Q: What does optB86b-vdW give for RbRhP [P4/nmm, #129]?
A: The E_form is -0.62 eV per atom.

Task: estimate the rev-vdW-DF2 result for KAs4O6Cl [P6/mmm].
Answer: E_form -1.43 eV per atom

Q: What does r2SCAN+rVV10 give for RaZn2As2 [I4/mmm, #139]?
A: The E_form is -0.78 eV per atom.

Task: estimate the r2SCAN+rVV10 result for SrS5O16 [P1, #1].
Answer: E_form -1.52 eV per atom

Q: What does r2SCAN+rVV10 give for Rb4Zr3Se14 [C2/c, #15]?
A: The E_form is -1.18 eV per atom.

Q: What does r2SCAN+rVV10 give for Be2AlF7 [P21, #4]?
A: The E_form is -3.65 eV per atom.

Task: estimate the r2SCAN result for Ca2AuPBr2 [P63/mmc].
Answer: E_form -1.65 eV per atom

Q: What does HSE06 give for Ga5P3Se2S [Pmm2, #25]?
A: The E_form is -0.61 eV per atom.

Q: What does r2SCAN give for Li3Cu [Pm-3m, #221]?
A: The E_form is 0.08 eV per atom.

Q: What does r2SCAN give for L10 AgAu?
A: The E_form is -0.08 eV per atom.
As measured, Ag0.5Au0.5 (alloy, Fm-3m) has a formation enthalpy of -0.95 kcal/mol (solid solution).

Q: What does optB86b-vdW give for joséite-B (Bi4Te2S)?
A: The E_form is -0.21 eV per atom.

Q: What does HSE06+D3 give for AgGaTe2 [I-42d]?
A: The E_form is -0.31 eV per atom.
Experiment gives it a formation enthalpy of -119.6 kJ/mol (298 K, EMF).